- In7GaTe3Se5 (P3m1), neutral In vacancy (site 1 of 7), 48-atom cell: HSE06+D3(BJ) computed HOMO-LUMO energy gap ΔEHL 0.000 eV, maximum site-projected spin moment 0.116 μB